Calculated properties

Task: estimate the HSE result for Zr-site Ca complexed with O-site Cl in monoclinic zirconia (P2₁/c) (charge 0, spin 1/2, on the O site with 3 Zr at a mean 2.09 Å, about C1 symmetry, nucleus: Zr with 6 O at 2.06 to 2.19 Å and 1 Cl at 2.48 Å, 4.42 Å from the atom with the most spin) (remark: this charge is never the stable one; the isotropic part is numerically unsure by about 3 MHz; the isotropic part lacks core polarization).
Answer: isotropic component of the ⁹¹Zr hyperfine tensor -1.88 MHz